amorphous HfO2 with 6.7 F per nm², C atom (bonded to 3 H and N; one of 6 alike) of intact adsorbed HfCp(NMe2)3, coverage 0.84 per nm² by r²SCAN ΔSCF on r²SCAN+rVV10 geometries (remark: its lab check passed, but had no case like this; one small patch, and a learned potential made the glass; the surface is metastable, as it has a lower form) → E$_B$(C 1s) (adsorbate-free surface E$_{vac}$ = 0, calibrated to one experimental line) 291.12 eV
pristine Rh(111), C atom (in C5H4; bonded to H and 2 C, and to Rh of the surface; one of 4 alike) of the adsorbed product of the step C5H5* → C5H4* + H* (earlier: Cp is adsorbed alone), areal coverage of 1.01 per square nanometer by PBEsol ΔSCF on r²SCAN+rVV10 geometries (remark: its lab check passed, but had no case like this; the product may have lower forms) → binding energy of the C 1s photoemission line (zero at the Fermi level, calibrated using one measured line) 283.87 eV
hydroxylated monoclinic ZrO$_2$(001) surface (7.5 bridging OH/nm²), C atom (in C5H7O2; bonded to H and 2 C) of reacted acetylacetone (enol) (split into C5H7O2 (on Zr) and H (on O)), areal coverage of 0.93 per square nanometer by PBEsol ΔSCF on r²SCAN+rVV10 geometries (remark: its lab check passed, but had no case like this; other products may be lower) → E$_B$(C 1s) (adsorbate-free surface E$_{vac}$ = 0, calibrated to one experimental line) 289.02 eV
β-Si$_3$N$_4$(10-10) slab terminated by 4.5 NH$_2$ and 4.5 NH per square nanometer of surface, C atom (bonded to 3 H and In; C-In 2.21 Å; one of 2 alike) of intact adsorbed InMe3, areal coverage of 0.76 per square nanometer by HSE06 ΔSCF on r²SCAN+rVV10 geometries (remark: its lab check passed, but had no case like this) → E$_B$(C 1s) (adsorbate-free surface E$_{vac}$ = 0, calibrated to one experimental line) 287.67 eV